Simulation summary

At the r2SCAN+rVV10 level, a-(SiO₂)₀.₈₉(SrO)₀.₁₁ (remark: a learned potential made the glass; this method failed its lab check; its conductivities tend to be low) shows an Allen–Feldman κ at 100 K of 0.430 W/m-K, an Allen–Feldman κ at 150 K of 0.589 W/m-K, an Allen–Feldman κ at 200 K of 0.700 W/m-K, an Allen–Feldman κ at 250 K of 0.780 W/m-K, an Allen–Feldman κ at 400 K of 0.925 W/m-K and an Allen–Feldman κ at 500 K of 0.979 W/m-K.
At the r2SCAN+rVV10 level, amorphous Ta88Sc12 oxide (remark: a learned potential made the glass; this method failed its lab check; its conductivities tend to be low) shows an Allen–Feldman κ at 100 K of 0.365 W/m-K, an Allen–Feldman κ at 150 K of 0.492 W/m-K, an Allen–Feldman κ at 200 K of 0.583 W/m-K, an Allen–Feldman κ at 250 K of 0.650 W/m-K, an Allen–Feldman κ at 400 K of 0.764 W/m-K and an Allen–Feldman κ at 500 K of 0.802 W/m-K.
According to r2SCAN+rVV10, amorphous As41Ge28Te24Se7 (remark: a learned potential made the glass; this method failed its lab check; its conductivities tend to be low) has an Allen–Feldman κ at 600 K of 0.168 W/m-K.
According to r2SCAN+rVV10, a-Ge₂₇As₃₈Se₃₅ (remark: a learned potential made the glass; this method failed its lab check; its conductivities tend to be low) has an Allen–Feldman κ at 600 K of 0.169 W/m-K.
At the r2SCAN+rVV10 level, amorphous Zn74Al18Sn8 oxide (remark: a learned potential made the glass; this method failed its lab check; its conductivities tend to be low) shows an Allen–Feldman κ at 100 K of 0.425 W/m-K, an Allen–Feldman κ at 150 K of 0.550 W/m-K, an Allen–Feldman κ at 200 K of 0.633 W/m-K, an Allen–Feldman κ at 250 K of 0.690 W/m-K, an Allen–Feldman κ at 400 K of 0.778 W/m-K and an Allen–Feldman κ at 500 K of 0.805 W/m-K.
According to r2SCAN+rVV10, a-Ta₂₈.₅₇O₇₁.₄₃ (at.%) (remark: a learned potential made the glass; this method failed its lab check; its conductivities tend to be low) has an Allen–Feldman κ at 100 K of 0.360 W/m-K, an Allen–Feldman κ at 150 K of 0.482 W/m-K, an Allen–Feldman κ at 200 K of 0.571 W/m-K, an Allen–Feldman κ at 250 K of 0.636 W/m-K, an Allen–Feldman κ at 400 K of 0.750 W/m-K and an Allen–Feldman κ at 500 K of 0.789 W/m-K.
At the r2SCAN+rVV10 level, a-Si₀.₇₄Y₀.₂₆O₀.₆₀₉N₀.₈₄₁ (remark: a learned potential made the glass; this method failed its lab check; its conductivities tend to be low) shows an Allen–Feldman κ at 100 K of 0.390 W/m-K, an Allen–Feldman κ at 150 K of 0.575 W/m-K, an Allen–Feldman κ at 200 K of 0.714 W/m-K, an Allen–Feldman κ at 250 K of 0.817 W/m-K, an Allen–Feldman κ at 400 K of 1.00 W/m-K and an Allen–Feldman κ at 500 K of 1.07 W/m-K.
At the r2SCAN+rVV10 level, a-(ZnO)₀.₄₁₅(SnO₂)₀.₃₂₇(In₂O₃)₀.₁₃₂(Ga₂O₃)₀.₁₂₆ (remark: a learned potential made the glass; this method failed its lab check; its conductivities tend to be low) shows an Allen–Feldman κ at 100 K of 0.448 W/m-K, an Allen–Feldman κ at 150 K of 0.592 W/m-K, an Allen–Feldman κ at 200 K of 0.691 W/m-K, an Allen–Feldman κ at 250 K of 0.758 W/m-K, an Allen–Feldman κ at 400 K of 0.863 W/m-K and an Allen–Feldman κ at 500 K of 0.894 W/m-K.
At the r2SCAN+rVV10 level, amorphous As40Te42Se18 (remark: a learned potential made the glass; this method failed its lab check; its conductivities tend to be low) shows an Allen–Feldman κ at 600 K of 0.125 W/m-K.
At the r2SCAN+rVV10 level, a-(HfO₂)₀.₆₁₄(SrO)₀.₃₂₈(Ta₂O₅)₀.₀₅₈ (remark: a learned potential made the glass; this method failed its lab check; its conductivities tend to be low) shows an Allen–Feldman κ at 600 K of 0.814 W/m-K.
According to r2SCAN+rVV10, a-(SiO₂)₀.₆₀₅(B₂O₃)₀.₁₆₃(GeO₂)₀.₁₄(SrO)₀.₀₉₃ (remark: a learned potential made the glass; this method failed its lab check; its conductivities tend to be low) has an Allen–Feldman κ at 100 K of 0.373 W/m-K, an Allen–Feldman κ at 150 K of 0.491 W/m-K, an Allen–Feldman κ at 200 K of 0.570 W/m-K, an Allen–Feldman κ at 250 K of 0.627 W/m-K, an Allen–Feldman κ at 400 K of 0.732 W/m-K and an Allen–Feldman κ at 500 K of 0.773 W/m-K.
According to r2SCAN+rVV10, a-Ge₂₅Sb₂₀Te₅₅ (remark: a learned potential made the glass; this method failed its lab check; its conductivities tend to be low) has an Allen–Feldman κ at 100 K of 0.145 W/m-K, an Allen–Feldman κ at 150 K of 0.151 W/m-K, an Allen–Feldman κ at 200 K of 0.153 W/m-K, an Allen–Feldman κ at 250 K of 0.154 W/m-K, an Allen–Feldman κ at 400 K of 0.155 W/m-K and an Allen–Feldman κ at 500 K of 0.155 W/m-K.
At the r2SCAN+rVV10 level, amorphous Hf84Lu16 oxynitride with 50% N (remark: a learned potential made the glass; this method failed its lab check; its conductivities tend to be low) shows an Allen–Feldman κ at 100 K of 0.423 W/m-K, an Allen–Feldman κ at 150 K of 0.566 W/m-K, an Allen–Feldman κ at 200 K of 0.677 W/m-K, an Allen–Feldman κ at 250 K of 0.760 W/m-K, an Allen–Feldman κ at 400 K of 0.895 W/m-K and an Allen–Feldman κ at 500 K of 0.937 W/m-K.
According to r2SCAN+rVV10, a-Ge₁₃As₄₂Te₂₅Se₂₀ (remark: a learned potential made the glass; this method failed its lab check; its conductivities tend to be low) has an Allen–Feldman κ at 600 K of 0.145 W/m-K.
According to r2SCAN+rVV10, a-H₄₂C₂₃N₁₈Si₁₇ (ρ = 2.080 g/cm³) (remark: a learned potential made the glass; this method failed its lab check; its conductivities tend to be low) has an Allen–Feldman κ at 600 K of 1.04 W/m-K.
According to r2SCAN+rVV10, amorphous Zn43In33Sn24 oxide (remark: a learned potential made the glass; this method failed its lab check; its conductivities tend to be low) has an Allen–Feldman κ at 100 K of 0.453 W/m-K, an Allen–Feldman κ at 150 K of 0.587 W/m-K, an Allen–Feldman κ at 200 K of 0.677 W/m-K, an Allen–Feldman κ at 250 K of 0.739 W/m-K, an Allen–Feldman κ at 400 K of 0.832 W/m-K and an Allen–Feldman κ at 500 K of 0.859 W/m-K.